{"formula": "adsorbate-free Ge(001)-(2×1)", "case": "neutral Sb atom on Ge's site, slab model with a 1.28 nm² lateral cell", "xc": "rev-vdW-DF2//r²SCAN+rVV10", "remark": "r2SCAN+rVV10 missed its lab check; may include the trapping of the dopant's carrier", "segregation energy from the ninth atomic layer to the second atomic layer (negative if favourable) [eV]": -0.44}
{"formula": "In on Si's site with added H near the interface of HfO2 on Si(001)", "case": "3.0 Å into the Si from interface 1, the upper (001) face of Si against HfO2", "xc": "HSE06", "remark": "one site in one model; its depth differs with its charge; not checked against measurements", "binding energy (positive if bound) relative to a free H atom (charge +1 before and after) [eV]": 3.47, "binding energy (positive if bound) relative to a free H atom (charge 0 before and after) [eV]": 3.29, "binding energy (positive if bound) relative to a free H atom (Fermi level at the VBM of Si) [eV]": 3.47, "binding energy (positive if bound) relative to a free H atom (Fermi level at mid-gap of Si) [eV]": 3.05, "binding energy (positive if bound) relative to a free H atom (Fermi level at the CBM of Si) [eV]": 2.49}
{"formula": "reaction Hf(cyclo[CCHCHCHCH])Cl3* → HfCl3* + cyclo[CCHCHCHCH]* on Si-terminated HfSi(210) (axes b < c < a)", "xc": "RPBE//rev-vdW-DF2", "remark": "an adsorbate's ring lies on the surface, and has nearly left its metal; the saddle has no imaginary mode on a rigid slab", "activation barrier from the adsorbed reactant [eV]": 0.08}
{"formula": "gaseous Ge(CH2tBu)Cl3", "case": "name: trichloro(neopentyl)germane", "xc": "G0W0@ωB97X-D3(BJ)//ωB97X-D3(BJ)", "remark": "not checked against measurements", "binding energy of occupied level 16 (counted from the highest, with levels of like energy grouped) [eV]": 22.7, "binding energy of occupied level 17 (counted from the highest, with levels of like energy grouped) [eV]": 24.8, "binding energy of occupied level 18 (counted from the highest, with levels of like energy grouped) [eV]": 26.1, "binding energy of occupied level 19 (counted from the highest, with levels of like energy grouped) [eV]": 26.3}
{"formula": "m-ZrO2", "case": "substitutional Mn impurity at the Zr site (MnZr), charge 0, spin 3/2, about C1 symmetry, nucleus: Zr with 7 O at 2.06 to 2.28 Å, 3.3 Å from the atom with the most spin", "xc": "r²SCAN on HSE06 geometries", "remark": "hardly checked against measurements for such a metal; the isotropic part lacks core polarization; in a test radical the isotropic part was over 25% off the all-electron value", "axial ⁹¹Zr hyperfine coupling b (A∥ = a + 2b) [MHz]": -0.47}
{"formula": "CH4 adsorbate on OCH3-modified α-cristobalite SiO2(101) (OCH3: 4.9 nm⁻²)", "case": "coverage 0.61 × 10¹⁴ cm⁻², molecular state", "xc": "r²SCAN+rVV10", "shortest nonbonded distance from adsorbate C to surface H [Å]": 2.85, "largest change in C-H bond length on adsorption [Å]": 0.002}
{"formula": "gaseous MgCp(vinyl)", "case": "name: (cyclopentadienyl)(vinyl)magnesium", "xc": "ωB97M-V//ωB97X-D3(BJ)", "remark": "not checked against measurements; the ion is at best metastable", "adiabatic electron affinity [eV]": -0.14, "anion vertical detachment energy [eV]": 0.37}
{"formula": "Ca-doped monoclinic Hf0.25Zr0.75O2 (P21/c) with Ca on 6.25% of cation sites and charge-compensating vacancies on 3.12% of O sites", "case": "zero external stress, random alloy modelled by one Zr23Hf7Ca2O62 SQS", "xc": "r²SCAN+rVV10", "remark": "not checked against measurements", "Hill bulk modulus [GPa]": 174, "Hill shear modulus [GPa]": 88}
{"formula": "Ge(100)-(2×1), with one OH and one H on each dimer, and every OH on the same side of the row", "case": "etch step (*Ge)2(*GeH)Ge(OH) + HCl(g) → (*Ge)2GeCl(OH) + *GeH2 (HCl breaking the Ge-Ge dimer bond), at the Ge that starts bonded to O at 1.80, Ge at 2.44, Ge at 2.45 and Ge at 2.51 Å, whose 2.51 Å bond breaks, 1.28 nm² cell", "xc": "RPBE//r²SCAN+rVV10", "remark": "not checked against measurements", "reaction energy (from the separated reactants to the product) [eV]": -0.07}
{"formula": "zinc-blende SiGe", "case": "substitutional Fe impurity at the Si site (FeSi), an ordered alloy, charge 0, spin 2, about C3v symmetry, nucleus: Si with 4 Ge at 2.40 to 2.42 Å, 3.88 Å from the atom with the most spin, mean of 3 alike", "xc": "HSE06", "net spin on the atom (in its Voronoi cell) [electrons]": 0.003, "net s spin on the atom (in its PAW sphere) [electrons]": 0.001, "net p spin on the atom (in its PAW sphere) [electrons]": -0.002, "net d spin on the atom (in its PAW sphere) [electrons]": 0.001}
{"formula": "diffusion of the Cu vacancy along the coincidence interface of Al-terminated θ-CuAl2(001) with Ti(0001)", "case": "CSL-type match of 3:15 surface cells, in-plane rotation 15°, Ti strain 0.1% and -3.6%", "xc": "RPBE", "remark": "the same calculation in r2SCAN missed its lab check; an idealized interface; metastable, as the host can rebuild around the defect; not relaxed in its magnetic state; the interface was relaxed in a higher electronic state", "migration barrier (along [010]) [eV]": 1.40, "migration barrier (along [-100]) [eV]": 1.40, "migration barrier in the easiest direction minus the bulk's [eV]": 0.74, "migration barrier in the easiest direction minus the bulk's, plus the segregation energy [eV]": 0.43}
{"formula": "In-Ga-O in the amorphous phase (In:Ga at. ratio 1:2)", "case": "Ga atom (bonded to 5 O at 1.86 to 2.09 Å), quenched sample no. 4, free of defects", "xc": "HSE06 on r²SCAN geometries", "remark": "such values missed their lab check; a learned potential made the glass", "quadrupole coupling C_Q of ⁷¹Ga [MHz]": 15.2}